First-principles data

We ran DFT (PBE) on a germanium atom occupying a silicon lattice site (site 1 of 2) in Co₄HfZrSi₄ [Cmmm] (8.33% Ge doping) and found that its DOS near EF (about ±0.4 eV) is 0.594 states/eV per atom.
We ran DFT (LDA) on a (11-20)-oriented NiAs-type CrSb surface (film 8.0 angstroms in thickness) and found that its DOS near EF (about ±0.4 eV) is 0.627 states/eV per atom, its spin polarisation near the Fermi level is 42.40 % and its largest on-site spin moment is 3.749 Bohr magnetons.
When a neutral Te-on-Se antisite (next to 3 Nb) in NbWSe2Te2 [P3m1] (24-atom cell) is calculated with PBE+D3(BJ) (remark: doubtful), the DOS near EF (about ±0.4 eV) is 0.432 states/eV per atom.
When a sulfur atom occupying a carbon lattice site (next to 3 Nb and 3 Ti) in Ti₃NbAl₂C₂ [P3m1] (site fraction 1/8) is calculated with r2SCAN+SOC, the DOS near EF (about ±0.4 eV) is 0.369 states/eV per atom.
When a tungsten atom occupying a molybdenum lattice site in ZrMo₂ Laves phase (site fraction 1/16) is calculated with DFT (PBE), the DOS near EF (about ±0.4 eV) is 0.610 states/eV per atom.
We ran DFT (PBE) on a neutral aluminum vacancy defect (6-fold site) in delta-Al₃Ni₂ (30 atoms per supercell) and found that its DOS near EF (about ±0.4 eV) is 0.352 states/eV per atom.
We ran DFT (PBE) on a palladium atom occupying an iridium lattice site in Co₃Ir [P6₃/mmc] (site fraction 1/6) and found that its DOS near EF (about ±0.4 eV) is 1.233 states/eV per atom, its spin polarisation near the Fermi level is -16.52 %, its total spin moment per cell is 31.22 Bohr magnetons and its largest on-site spin moment is 1.635 Bohr magnetons.
We ran vdW-DF-cx on LaBi₂ [Cmce] (remark: doubtful) and found that its DOS near EF (about ±0.4 eV) is 0.442 states/eV per atom.
When Si₂CGe [P-4m2] is calculated with DFT (PBEsol), the DOS near EF (about ±0.4 eV) is 0.202 states/eV per atom.
We ran vdW-DF on NbWS₄ [P-6m2] and found that its DOS near EF (about ±0.4 eV) is 0.367 states/eV per atom.
When the (100) surface of IrPtGe2 [Pmn21] (3.7 Å film) is calculated with DFT (LDA), the DOS near EF (about ±0.4 eV) is 0.655 states/eV per atom.
When Cd substituting for Al (next to 9 Al and 3 Mo) in MoAl5 [P-1] (1 in 30) is calculated with DFT (r2SCAN), the DOS near EF (about ±0.4 eV) is 0.204 states/eV per atom.
We ran RPBE on a boron atom occupying a carbon lattice site in Nb₄C₂PS [P-6m2] (+2.4% biaxial strain in the (0001) plane, 1/8 doping) and found that its DOS near EF (about ±0.4 eV) is 0.383 states/eV per atom.
We ran PBE+U on a chlorine atom occupying a sulfur lattice site (next to 3 Ti) in Na₂CuTiS₄ [P-6m2] (25% Cl doping) and found that its DOS near EF (about ±0.4 eV) is 0.360 states/eV per atom.
We ran DFT (PBEsol) on VPd₃Ni₂Ge₃ [Amm2] and found that its DOS near EF (about ±0.4 eV) is 0.693 states/eV per atom, its spin polarisation near the Fermi level is 0.77 % and its largest on-site spin moment is 1.074 Bohr magnetons.
When Ta₂WPtSiGe₃ [Pm] is calculated with DFT (PBE), the DOS near EF (about ±0.4 eV) is 0.617 states/eV per atom.
When a carbon atom occupying a boron lattice site in Co₂B [I4/mcm] (25% C doping) is calculated with MS2, the DOS near EF (about ±0.4 eV) is 0.595 states/eV per atom, the spin polarisation near the Fermi level is -43.84 %, the total spin moment per cell is 9.882 Bohr magnetons and the largest on-site spin moment is 1.294 Bohr magnetons.
When RuNbO4 [Cmmm] is calculated with DFT (r2SCAN), the DOS near EF (about ±0.4 eV) is 0.576 states/eV per atom.
We ran r2SCAN+rVV10 on neutral interstitial silver in hcp Ag (36 atoms per supercell) (remark: doubtful: the k-mesh, or the interpolation on it, may be too coarse) and found that its DOS near EF (about ±0.4 eV) is 0.246 states/eV per atom.
We ran DFT (PBEsol) on a neutral oxygen interstitial in MgCu₂ [Fd-3m] (24 atoms per supercell) and found that its DOS near EF (about ±0.4 eV) is 0.342 states/eV per atom.
When NiAs-type VP is calculated with LAK, the DOS near EF (about ±0.4 eV) is 0.573 states/eV per atom.
When a zirconium atom occupying a hafnium lattice site (site 1 of 2) in ordered Hf₀.₆Ti₀.₄N [R-3m] (8.33% Zr doping) is calculated with DFT (r2SCAN), the DOS near EF (about ±0.4 eV) is 0.347 states/eV per atom.
We ran DFT (PBE) on SrHfCu₂Sb₄ [P4mm] and found that its DOS near EF (about ±0.4 eV) is 0.361 states/eV per atom.
We ran DFT (r2SCAN) on a platinum atom occupying an iridium lattice site in A15 Mo₃Ir (25% Pt doping) and found that its DOS near EF (about ±0.4 eV) is 1.042 states/eV per atom.